DFT results

Formula  Symmetry  Case  Method  Remark  Result  measured
rhombohedral AgAl4  R-3m  -  PBEsol  -  electronic DOS in a window of about ±0.2 eV centered on the Fermi energy 0.316 states/eV per atom; free-carrier plasma energy averaged over all directions 8.776 eV; basal-plane Drude plasma energy ħω_p 8.936 eV; unscreened plasma frequency along c 8.447 eV; direction-averaged ρλ 8.032 10⁻¹⁶ Ω m²; (ρλ)_ab 7.827 10⁻¹⁶ Ω m²  -
calcium oxide (CaO)  -  +3% strain applied along the [110] axis  LDA  -  strain energy 7.166 meV atom⁻¹; σ (uniaxial, tension positive) 5.952 GPa  -
monoclinic Ta2PdAuAl2  C2/m  -  r2SCAN  -  ⟨d_NN⟩ (Au site, 6-fold coordination) 2.574 Å  -
cubic Sr2RuInO6  Fm-3m  -  PBEsol  not the ground state  softest optical mode frequency at q = 0 (negative if unstable) -179.7 1/cm  -
monoclinic Ba4Y3LuO10  Cm  -  PBEsol  -  transverse wave speed c_T in a polycrystalline solid 2.684 km s⁻¹; Debye temperature Θ_D from the average sound velocity 340.8 K  -
tetragonal ScTiPtGa  P4mm  -  MACE-MPA-0 (machine-learned potential)  without LO-TO splitting  top zone-centre optical mode 231 1/cm  -
trigonal Sn7Ge3PbSi  P3m1  -  LAK  doubtful: it includes the strain energy of another functional's geometry  formation energy from the elements 0.14 eV atom⁻¹  -
BaSrCl4  P4/nmm  2 + 2 superlattice  LDA  -  formation energy from the elements -2.95 eV atom⁻¹  -
2H-silver aluminate  -  -  PBEsol  -  softest optical mode frequency at q = 0 (negative if unstable) 50.88 1/cm; directionally averaged lattice thermal conductivity κ_L at room temperature 40.32 W/mK; lattice contribution to the thermal conductivity normal to the c axis at room temperature 43.74 W/mK; κ_L along the c axis at room temperature 33.47 W/mK; orientation-averaged phonon thermal conductivity at room temperature for isotopically pure material 40.83 W/mK  -
tetragonal LaMnSi3  I4mm  -  PET-OMat-S (machine-learned potential)  -  formation energy from the elements -0.49 eV atom⁻¹  -
trigonal tin dioxide (SnO2)  P3221  -  HSE06+BSE  -  index of refraction n at a wavelength of 589 nm accounting for electron-hole attraction 2.175  SnO2 (P42/mnm): refractive index = 1.997 (at 589 nm)
monoclinic Ca2MgN2  C2/m  in the unit cell of Ca2MnN2  PBEsol  -  softest optical mode frequency at q = 0 (negative if unstable) 148.9 1/cm  -
tetragonal Mg4CuGa  I422  -  PET-MAD-S 1.6 (machine-learned potential)  -  elastic constant C44 34.58 GPa; ν_H 0.285  -
BaGaAs  P3m1  -  r2SCAN  -  formation energy from the elements -0.88 eV atom⁻¹  -
trigonal ScMoSnN  P-3m1  -  PET-OMAD-S (machine-learned potential)  -  softest optical mode frequency at q = 0 (negative if unstable) 66.18 1/cm  -
vacancy-ordered double perovskite Cs2SnBr6  Fm-3m  -  AM05  -  calculated smallest direct gap 1.177 eV  -
hexagonal Ba3La  P-6m2  in the unit cell of Ba3Sr  LDA  -  calculated bandgap energy 0.00 eV  -
orthorhombic BaAgAuSe2  Cmme  -  PET-OMAD-S (machine-learned potential)  -  formation energy from the elements -0.82 eV atom⁻¹  -
tetragonal RhGa2  I4/mcm  -  PET-OMAD-S (machine-learned potential)  -  elastic constant C44 46.05 GPa; ν_H 0.327  -
hexagonal SnSTe  P-6m2  -  r²SCAN+rVV10  -  V/N 26.0 Å3/atom  -
monoclinic BaMg2Zn2  C2/m  -  MACE-MPA-0 (machine-learned potential)  -  VRH shear modulus G 16.88 GPa; polycrystalline Young's modulus (Hill) 42.19 GPa; ν_H 0.250; longitudinal sound velocity v_l (polycrystalline) 3.624 km s⁻¹; transverse wave speed c_T in a polycrystalline solid 2.093 km s⁻¹; Debye temperature Θ_D from the average sound velocity 229.8 K  -
RbVI3  P63/mmc  -  B3LYP  not the ground state; without LO-TO splitting  top zone-centre optical mode 210 1/cm  -
monoclinic Zr2W  C2/m  -  HSE06  -  V/N 20.4 Å3/atom  -
hexagonal Ti3GeN2  P63/mmc  -  PET-MAD-S 1.6 (machine-learned potential)  -  softest optical mode frequency at q = 0 (negative if unstable) 71.63 1/cm  -